Calculated properties

intermetallic Hf₂PdNi₉ in P4/mmm, no. 123, neutral V_Ni center (site 4 of 4), 48-atom supercell, elemental reference states | GGA-PBEsol | formation energy: 1.44 eV
Ti2Ir2NiCuAl2 in P-4m2, neutral Ti-on-Cu antisite, 32-atom cell, from the pure elements | GGA-PBEsol | formation energy: -0.25 eV
scandium niobium oxide Sc₆NbO₁₂ in R3̄, no. 148, neutral Hᵢ center, 38-atom supercell, elemental reference states | r²SCAN | formation energy: -2.28 eV
Nb₃MoS₇Se in R3m, no. 160, neutral V_S center (site 4 of 7), 36-atom supercell, elemental reference states | LDA (remark: doubtful: it includes the strain energy of another functional's geometry) | formation energy: 2.71 eV
intermetallic RuRh₂NiAl₄ in Amm2, no. 38, neutral Ni_Rh center (site 1 of 2), 32-atom supercell, elemental reference states | TM (remark: doubtful: it includes the strain energy of another functional's geometry) | formation energy: 1.22 eV
ordered Ge₀.₈Si₀.₂ in I4₁/amd, no. 141, neutral V_Ge center (next to 4 Ge), 50-atom supercell, Si-rich conditions | r²SCAN (remark: doubtful) | formation energy: 3.06 eV
intermetallic Ba₅Pt₂In in Fmmm, no. 69, neutral V_In center, 32-atom supercell, elemental reference states | PET-MAD-S 1.6 (machine-learned potential) | formation energy: 1.57 eV
K₄H₃F in I4/mmm, no. 139, neutral V_F center, 32-atom supercell, elemental reference states | mBEEF (remark: doubtful: it includes the strain energy of another functional's geometry) | formation energy: 6.66 eV